Relaxed structures from a DFT study of P on B's site at the P core of the 30° Shockley partial in BP (F-43m)

They can include metastable forms and reference structures, such as a clean host or a free molecule. Learned potentials proposed many of the starting structures, and made any amorphous part.

The defect in the dipole's cell (B287P289, charge +2), relaxed in r2SCAN:
576
Lattice="17.1489 -15.7539 0.7958 16.2748 15.7539 -0.6512 0 0 12.8304" pbc="T T T"
P 10.007 7.548 -0.25
B 11.88 8.193 -0.156
B 22.995 8.185 -0.196
P 13.776 4.911 -0.104
P 19.337 4.909 -0.082
B 15.629 5.563 -0.081
B 21.174 5.57 -0.125
P 15.61 7.526 -0.095
P 21.156 7.522 -0.135
B 17.463 8.175 -0.09
P 17.466 10.137 -0.069
P 11.894 10.169 -0.137
B 13.77 10.808 -0.077
B 19.316 10.785 -0.087
P 17.548 2.288 -0.013
B 13.832 2.947 -0.048
B 19.38 2.949 -0.038
P 19.336 12.746 -0.037
P 13.814 12.775 -0.014
B 15.688 13.429 0.011
P 10.343 -0.386 0.136
P 15.795 -0.335 0.086
B 12.132 0.309 0.076
B 17.623 0.325 0.067
B 10.367 -2.358 0.243
B 21.468 -2.278 0.212
P 23.416 -5.537 0.358
B 8.577 -5.032 0.379
B 25.288 -4.858 0.447
P 8.579 -3.122 0.374
P 25.292 -2.855 0.406
P 6.718 -5.635 0.468
B 4.901 -2.362 0.568
B 27.21 -2.251 0.728
P 4.94 -0.371 0.687
B 3.165 0.326 0.782
P 32.962 -0.338 0.924
P 3.328 2.304 0.947
B 31.148 0.336 0.969
B 5.222 2.972 0.981
P 27.366 -0.282 1.089
P 5.284 4.94 1.093
B 27.599 3.023 1.228
B 7.165 5.581 1.221
P 9.23 2.183 1.297
P 27.618 4.964 1.257
B 9.071 8.224 1.318
P 25.768 2.395 1.412
P 10.971 4.913 1.414
B 23.935 5.606 1.374
P 23.924 7.545 1.381
B 11.044 2.941 1.489
B 22.143 2.966 1.505
P 16.564 4.906 1.532
P 22.106 4.924 1.466
B 12.835 5.567 1.483
B 18.408 5.56 1.522
P 12.818 7.538 1.463
P 18.387 7.519 1.51
B 14.682 8.183 1.505
B 20.233 8.17 1.481
P 20.23 10.124 1.498
P 14.69 10.151 1.528
B 16.552 10.799 1.545
P 7.663 -0.551 1.587
B 20.406 0.333 1.643
P 14.771 2.285 1.581
P 20.319 2.297 1.565
B 16.612 2.944 1.579
P 16.588 12.765 1.603
B 18.446 13.419 1.595
B 16.818 -12.77 1.744
P 13.033 -0.348 1.712
P 18.577 -0.329 1.673
P 24.075 -0.273 1.668
B 9.387 0.256 1.719
B 14.86 0.323 1.682
P 14.963 -13.434 1.752
P 16.861 -10.806 1.804
B 18.722 -10.15 1.82
P 18.74 -8.183 1.846
B 15.033 -7.53 1.843
P 15.02 -5.571 1.833
B 16.864 -4.913 1.822
P 11.292 -2.987 1.85
P 16.824 -2.951 1.776
B 13.114 -2.311 1.79
B 18.666 -2.292 1.773
B 13.184 -10.141 1.853
P 13.189 -8.187 1.872
B 20.602 -7.529 1.885
P 20.598 -5.558 1.87
B 11.319 -4.944 1.887
B 22.458 -4.895 1.928
P 22.429 -2.923 1.863
B 24.282 -2.23 1.922
P 24.347 -8.177 2.022
B 9.497 -7.567 1.969
P 9.491 -5.626 1.975
B 7.645 -2.444 1.967
B 25.763 0.536 1.987
P 26.233 -5.538 2.095
B 5.798 -4.989 2.095
P 5.806 -3.046 2.127
B 28.118 -4.917 2.252
P 28.154 -2.944 2.32
B 5.997 0.252 2.269
B 30.056 -2.312 2.394
P 2.258 -0.348 2.373
B 0.445 0.331 2.418
P 30.243 -0.333 2.558
B 28.464 0.338 2.635
P 6.012 2.203 2.588
P 28.512 2.332 2.777
P 8.13 5.064 2.898
B 26.699 5.614 2.882
P 8.113 2.856 2.973
B 24.84 3.114 2.978
P 24.84 5.013 2.973
B 10.04 5.574 2.994
P 10.012 7.57 2.961
B 23.002 8.177 3.012
P 11.981 2.267 3.145
P 23.057 2.334 3.114
P 13.774 4.909 3.107
P 19.342 4.908 3.125
B 15.628 5.562 3.127
B 21.18 5.568 3.082
P 15.61 7.526 3.113
P 21.159 7.522 3.073
B 11.888 8.199 3.054
B 17.464 8.176 3.117
P 17.469 10.139 3.138
P 11.893 10.177 3.075
B 13.769 10.81 3.135
B 19.322 10.788 3.12
B 23.091 0.355 3.219
P 17.554 2.288 3.193
B 13.825 2.944 3.163
B 19.387 2.947 3.168
P 13.808 12.778 3.2
P 19.352 12.751 3.17
B 15.681 13.43 3.224
P 17.714 -13.438 3.337
P 15.812 -0.334 3.29
P 21.304 -0.315 3.282
B 12.078 0.307 3.306
B 17.642 0.326 3.27
B 14.071 -12.761 3.384
B 19.586 -12.772 3.362
P 14.099 -10.801 3.437
P 19.638 -10.806 3.426
B 15.947 -10.147 3.419
P 15.958 -8.184 3.442
B 17.81 -7.529 3.446
P 17.799 -5.566 3.435
B 14.09 -4.921 3.437
P 14.053 -2.962 3.395
P 19.612 -2.946 3.402
B 15.885 -2.297 3.369
B 21.457 -2.277 3.423
P 10.248 -0.385 3.382
B 21.511 -10.156 3.485
P 10.427 -8.203 3.548
P 21.537 -8.179 3.507
B 12.265 -7.539 3.487
P 12.254 -5.587 3.479
B 19.651 -4.91 3.455
B 10.352 -2.34 3.457
B 23.408 -7.526 3.598
P 23.417 -5.537 3.567
B 8.553 -4.967 3.592
P 8.539 -3.007 3.592
P 25.304 -2.867 3.608
P 6.717 -5.63 3.678
B 25.293 -4.864 3.654
B 4.934 -2.366 3.779
B 27.234 -2.263 3.919
P 5.062 -0.392 3.896
B 25.799 0.531 3.874
B 3.238 0.316 3.967
P 27.477 -0.296 4.188
P 32.939 -0.337 4.156
B 31.121 0.335 4.203
P 3.344 2.3 4.162
B 5.238 2.953 4.244
P 5.293 4.931 4.299
B 27.614 3.029 4.407
P 25.792 2.389 4.477
P 27.623 4.967 4.457
B 7.169 5.579 4.487
B 9.07 8.224 4.536
P 10.967 4.91 4.645
B 23.934 5.607 4.608
P 23.924 7.546 4.605
B 11.042 2.934 4.714
B 22.138 2.968 4.723
P 16.564 4.907 4.739
P 22.104 4.925 4.682
B 12.833 5.564 4.691
B 18.409 5.56 4.728
P 12.818 7.536 4.675
P 18.387 7.518 4.717
B 14.682 8.182 4.713
B 20.231 8.169 4.688
P 14.691 10.149 4.735
P 20.227 10.121 4.708
P 24.181 -0.267 4.764
P 9.236 2.168 4.837
P 14.775 2.285 4.788
P 20.315 2.297 4.782
B 16.614 2.945 4.785
B 16.554 10.798 4.752
P 16.592 12.764 4.807
B 18.451 13.42 4.798
P 13.052 -0.348 4.905
P 18.567 -0.329 4.898
B 14.871 0.322 4.877
B 20.39 0.333 4.873
P 14.957 -13.434 4.968
B 16.815 -12.769 4.96
P 16.86 -10.805 5.015
B 18.72 -10.149 5.032
P 15.02 -5.571 5.042
B 16.863 -4.913 5.031
P 16.822 -2.951 4.986
B 13.118 -2.311 4.992
B 18.663 -2.293 4.984
B 9.293 0.229 5.014
B 13.187 -10.138 5.058
P 13.191 -8.186 5.079
P 18.74 -8.181 5.055
B 15.034 -7.53 5.051
B 20.603 -7.527 5.096
P 20.601 -5.555 5.078
B 11.322 -4.946 5.088
B 22.464 -4.891 5.136
P 11.297 -2.988 5.051
P 22.44 -2.914 5.067
B 24.306 -2.223 5.113
P 24.346 -8.178 5.243
B 9.498 -7.568 5.165
P 9.492 -5.629 5.163
P 26.23 -5.536 5.308
B 5.794 -4.994 5.308
B 7.624 -2.44 5.265
P 5.797 -3.054 5.356
B 28.112 -4.911 5.466
P 28.144 -2.934 5.537
B 5.915 0.306 5.549
B 30.041 -2.306 5.609
P 2.288 -0.348 5.562
B 0.473 0.331 5.608
P 7.612 -0.553 5.68
P 30.156 -0.323 5.794
P 6.182 2.261 5.848
B 28.313 0.361 5.874
P 28.467 2.338 5.989
P 8.134 4.888 6.123
B 26.704 5.604 6.089
B 8.109 2.888 6.188
B 24.902 2.961 6.177
P 24.872 4.932 6.175
B 10.008 5.558 6.208
P 10.007 7.548 6.172
B 22.995 8.184 6.22
P 23.082 2.314 6.315
P 13.777 4.911 6.317
P 19.337 4.909 6.333
B 15.63 5.563 6.334
B 21.174 5.57 6.29
P 15.61 7.527 6.322
P 21.156 7.522 6.281
B 11.88 8.193 6.261
B 17.464 8.176 6.326
P 17.467 10.138 6.347
P 11.894 10.17 6.28
B 13.77 10.808 6.339
B 19.318 10.787 6.329
B 23.226 0.359 6.4
P 11.996 2.269 6.37
P 17.548 2.288 6.403
B 13.835 2.947 6.371
B 19.381 2.949 6.377
P 19.34 12.749 6.38
P 13.814 12.775 6.402
B 15.688 13.43 6.426
P 17.725 -13.438 6.543
P 15.796 -0.335 6.503
P 21.377 -0.316 6.47
B 12.136 0.306 6.496
B 17.623 0.325 6.482
B 14.05 -12.767 6.595
B 19.594 -12.773 6.572
P 14.091 -10.804 6.646
P 19.644 -10.808 6.632
B 15.943 -10.149 6.628
P 17.801 -5.565 6.642
B 14.086 -4.921 6.645
P 14.048 -2.961 6.604
P 19.617 -2.943 6.608
B 15.881 -2.298 6.578
B 21.468 -2.278 6.628
P 10.352 -0.393 6.587
B 21.518 -10.162 6.696
P 15.957 -8.185 6.65
P 21.539 -8.183 6.715
B 12.263 -7.541 6.695
B 17.81 -7.529 6.655
P 12.249 -5.587 6.688
B 19.654 -4.908 6.663
B 10.371 -2.361 6.665
P 10.422 -8.202 6.755
B 23.407 -7.526 6.815
P 23.416 -5.537 6.777
B 8.578 -5.034 6.795
P 8.581 -3.125 6.794
P 25.292 -2.855 6.823
P 6.719 -5.635 6.885
B 25.288 -4.859 6.866
B 4.904 -2.354 6.988
B 27.21 -2.251 7.144
P 4.954 -0.359 7.12
B 3.174 0.331 7.201
P 32.962 -0.337 7.341
B 31.148 0.336 7.384
P 3.357 2.308 7.371
B 5.257 2.957 7.444
P 27.366 -0.282 7.504
P 5.3 4.927 7.514
B 27.599 3.023 7.644
P 27.618 4.964 7.672
B 7.18 5.56 7.673
B 9.068 8.218 7.74
P 25.768 2.395 7.827
P 10.968 4.906 7.844
B 23.935 5.605 7.789
P 23.924 7.544 7.796
P 9.156 2.234 7.872
B 11.01 2.933 7.913
B 22.143 2.966 7.921
P 16.563 4.906 7.948
P 22.106 4.924 7.881
B 12.829 5.565 7.899
B 18.408 5.56 7.937
P 12.816 7.536 7.882
P 18.387 7.519 7.925
B 14.68 8.183 7.921
B 20.233 8.17 7.897
P 20.23 10.124 7.913
P 14.689 10.151 7.944
P 7.671 -0.551 8.023
P 14.772 2.285 8.002
P 20.319 2.297 7.981
B 16.612 2.944 7.995
B 16.551 10.8 7.961
P 16.589 12.765 8.018
B 18.446 13.422 8.01
P 13.035 -0.349 8.134
P 18.577 -0.329 8.089
P 24.075 -0.273 8.083
B 9.383 0.281 8.139
B 14.861 0.322 8.098
B 20.406 0.333 8.058
P 14.963 -13.433 8.169
B 16.818 -12.77 8.162
P 16.862 -10.806 8.22
B 18.723 -10.15 8.238
P 15.02 -5.571 8.248
B 16.864 -4.913 8.237
P 16.824 -2.951 8.192
B 13.115 -2.312 8.206
B 18.666 -2.292 8.189
B 13.184 -10.141 8.268
P 13.189 -8.187 8.287
P 18.74 -8.183 8.262
B 15.033 -7.53 8.258
B 20.602 -7.531 8.303
P 20.598 -5.559 8.286
B 11.32 -4.946 8.304
B 22.458 -4.896 8.347
P 11.294 -2.99 8.27
P 22.429 -2.923 8.279
B 24.282 -2.23 8.338
P 24.351 -8.201 8.446
B 9.498 -7.568 8.384
P 9.491 -5.628 8.391
B 7.648 -2.446 8.383
B 25.763 0.536 8.403
P 26.232 -5.543 8.512
B 5.798 -4.988 8.511
P 5.809 -3.045 8.543
B 28.116 -4.918 8.668
P 28.153 -2.945 8.735
B 6.026 0.293 8.693
B 30.055 -2.312 8.809
P 2.262 -0.345 8.787
B 0.447 0.331 8.832
P 30.242 -0.333 8.974
P 6.209 2.257 9.037
B 28.464 0.338 9.05
P 28.511 2.332 9.192
P 8.132 4.877 9.317
B 26.699 5.614 9.298
B 8.12 2.875 9.356
B 24.84 3.114 9.394
P 24.84 5.013 9.388
B 10.005 5.554 9.408
P 10.006 7.545 9.377
B 23.002 8.176 9.427
P 23.057 2.334 9.529
P 13.773 4.909 9.522
P 19.341 4.908 9.54
B 15.627 5.562 9.542
B 21.18 5.568 9.497
P 15.609 7.526 9.529
P 21.159 7.521 9.488
B 11.878 8.193 9.469
B 17.463 8.177 9.533
P 11.892 10.171 9.49
B 13.767 10.809 9.55
B 19.323 10.79 9.534
B 23.091 0.355 9.634
P 11.97 2.274 9.561
P 17.554 2.288 9.609
B 13.819 2.943 9.579
B 19.388 2.947 9.583
P 17.469 10.14 9.553
P 13.808 12.777 9.615
P 19.355 12.753 9.583
B 15.68 13.43 9.638
P 15.812 -0.334 9.707
P 21.304 -0.315 9.697
B 12.071 0.311 9.722
B 17.642 0.326 9.686
P 17.721 -13.438 9.752
B 14.071 -12.761 9.799
B 19.594 -12.773 9.775
P 19.644 -10.808 9.841
B 15.947 -10.146 9.834
P 14.054 -2.963 9.811
P 19.612 -2.946 9.817
B 15.886 -2.297 9.784
B 21.457 -2.277 9.839
P 10.239 -0.383 9.794
P 14.099 -10.801 9.852
B 21.517 -10.16 9.9
P 15.958 -8.184 9.857
P 21.541 -8.184 9.922
B 12.265 -7.54 9.903
B 17.809 -7.529 9.861
P 12.255 -5.588 9.895
P 17.799 -5.566 9.85
B 14.09 -4.922 9.853
B 19.651 -4.91 9.87
B 10.353 -2.338 9.872
P 10.427 -8.204 9.963
B 23.411 -7.532 10.013
P 23.419 -5.543 9.982
B 8.554 -4.969 10.008
P 8.541 -3.009 10.006
P 25.304 -2.869 10.023
P 6.717 -5.63 10.092
B 25.293 -4.866 10.069
B 4.936 -2.356 10.191
B 27.234 -2.263 10.334
P 5.07 -0.378 10.296
B 25.799 0.531 10.29
B 3.243 0.321 10.378
P 27.477 -0.296 10.603
P 32.939 -0.337 10.569
B 31.121 0.335 10.618
P 3.367 2.302 10.565
B 5.26 2.948 10.63
P 5.303 4.924 10.713
B 27.614 3.029 10.822
P 25.792 2.389 10.892
P 27.623 4.966 10.872
B 7.181 5.559 10.868
B 9.067 8.219 10.945
P 9.122 2.228 11.044
P 10.961 4.901 11.045
B 23.934 5.607 11.023
P 23.924 7.546 11.02
B 10.993 2.925 11.113
B 22.139 2.968 11.139
P 22.104 4.925 11.098
B 12.826 5.561 11.105
B 18.408 5.56 11.143
P 12.815 7.533 11.087
P 18.387 7.518 11.132
B 14.679 8.181 11.128
B 20.231 8.169 11.103
P 14.691 10.148 11.15
P 20.227 10.121 11.122
P 24.181 -0.267 11.179
P 14.774 2.286 11.2
P 20.315 2.297 11.197
B 16.613 2.945 11.2
P 16.564 4.907 11.153
B 16.553 10.798 11.166
P 16.592 12.763 11.221
B 18.45 13.419 11.211
P 13.049 -0.347 11.316
P 18.567 -0.329 11.313
B 14.87 0.323 11.292
B 20.39 0.333 11.289
P 14.957 -13.434 11.382
B 16.815 -12.769 11.371
P 16.86 -10.805 11.428
B 18.721 -10.148 11.444
B 16.863 -4.913 11.446
P 16.823 -2.951 11.401
B 13.118 -2.31 11.407
B 18.663 -2.293 11.399
B 9.273 0.275 11.398
B 13.187 -10.138 11.473
P 13.191 -8.186 11.495
P 18.74 -8.181 11.469
B 15.034 -7.53 11.466
B 20.603 -7.527 11.508
P 15.02 -5.571 11.457
P 20.601 -5.555 11.492
B 11.322 -4.946 11.504
B 22.464 -4.891 11.549
P 11.296 -2.989 11.463
P 22.44 -2.915 11.482
B 24.305 -2.223 11.528
P 24.351 -8.201 11.648
B 9.498 -7.568 11.581
P 9.492 -5.629 11.579
P 26.23 -5.541 11.721
B 5.793 -4.993 11.722
B 7.621 -2.438 11.676
P 5.795 -3.053 11.765
B 28.111 -4.913 11.88
P 28.144 -2.936 11.952
B 30.04 -2.307 12.024
P 2.287 -0.348 11.969
B 0.472 0.331 12.021
B 5.908 0.305 11.96
P 7.609 -0.545 12.068
P 30.157 -0.323 12.209
P 6.175 2.264 12.245
B 28.313 0.361 12.288
P 28.467 2.338 12.404
B 8.098 2.892 12.526
P 8.13 4.888 12.517
B 26.704 5.604 12.504
B 24.902 2.961 12.593
P 24.873 4.933 12.591
B 10.006 5.557 12.611
P 11.99 2.273 12.748
P 23.083 2.314 12.73
B 23.226 0.359 12.815
P 21.377 -0.316 12.885
P 17.725 -13.439 12.954
B 14.05 -12.767 13.01
B 19.593 -12.773 12.967
P 19.643 -10.807 13.044
B 15.943 -10.149 13.042
P 14.048 -2.961 13.018
P 19.617 -2.943 13.023
B 15.88 -2.298 12.993
P 14.091 -10.804 13.061
B 21.516 -10.158 13.097
P 15.957 -8.186 13.065
P 21.538 -8.181 13.125
B 12.263 -7.541 13.111
B 17.81 -7.529 13.069
P 12.249 -5.586 13.103
P 17.801 -5.565 13.057
B 14.086 -4.921 13.061
B 19.654 -4.908 13.077
P 10.422 -8.202 13.171
B 23.407 -7.526 13.212
